baddeleyite (zirconium oxide), v$_\text{Zr}$ center, M$_{tot}$ = 1 μ_B at q = -3, M$_{tot}$ = 0 μ_B at q = -4 by HISS (remark: one charge is never the lowest (negative U)) → configuration coordinate displacement ΔQ for the -3/-4 transition 2.89 amu^½ Å, maximum atomic displacement between charge states -3 and -4 0.28 Å
4H-carborundum, Ni$_\text{i}$ center, M$_{tot}$ = 1 μ_B at q = +1, M$_{tot}$ = 0 μ_B at q = 0 by HSE06 → configuration coordinate displacement ΔQ for the +1/0 transition 1.24 amu^½ Å, maximum atomic displacement between charge states +1 and 0 0.13 Å
diamond-cubic germanium, Fe$_\text{Ge}$ center, M$_{tot}$ = 5 μ_B at q = -1, M$_{tot}$ = 4 μ_B at q = -2 by DD-r²SCAN → configuration coordinate displacement ΔQ for the -1/-2 transition 1.02 amu^½ Å, maximum atomic displacement between charge states -1 and -2 0.03 Å
low quartz (silicon dioxide), Pt$_\text{Si}$ center, M$_{tot}$ = 1 μ_B at q = -3, M$_{tot}$ = 0 μ_B at q = -4 by DD-r²SCAN (remark: one charge is never the lowest (negative U); an unsure charge correction) → configuration coordinate displacement ΔQ for the -3/-4 transition 4.71 amu^½ Å, maximum atomic displacement between charge states -3 and -4 0.66 Å
C vacancy near the interface of SiO2 on 4H-SiC(11-20), in 4H-SiC, d = 6.8 Å from interface 2, site CN = 4 (Si) by HSE06 (remark: one site in one model; this method missed its lab check; includes rebonding) → configuration coordinate displacement ΔQ for the 0/-2 transition 6.4 amu^½ Å
a-ZrO$_2$/a-Al$_2$O$_3$ interface with a nearby oxygen vacancy, at a depth of 0.9 Å in amorphous Al$_2$O$_3$ from interface 1, with 2 Al and 1 Zr nearest neighbors by HSE06 (remark: one site in one model; includes a wider rearrangement of the stack; not converged with the cell's size; a lower structure may be missing; this method missed its lab check; includes rebonding) → configuration coordinate displacement ΔQ for the +2/0 transition 14.5 amu^½ Å
interstitial H near the interface of Hf0.5Zr0.5O2/SiO2 on Si(001), 4.8 Å into the amorphous Hf0.5Zr0.5O2 from interface 2, the first interface of SiO2 with Hf0.5Zr0.5O2, bonded to 1 O at charge +1, bonded to 1 Hf + 2 Zr at charge -1 by HSE06 (remark: one site in one model; one charge is only metastable; the H stays a proton, with its electrons on the stack's own atoms; this method missed its lab check) → configuration coordinate displacement ΔQ for the +1/0 transition 3.7 amu^½ Å
baddeleyite-type hafnium dioxide, C$_\text{i}$ center, spin state with total moment 0 μB for defect charge +4 and 1 μB for defect charge +3, metastable form of the defect at charge +4 by r²SCAN (remark: one charge is never the lowest (negative U)) → configuration coordinate displacement ΔQ for the +4/+3 transition 3.23 amu^½ Å, maximum atomic displacement between charge states +4 and +3 0.40 Å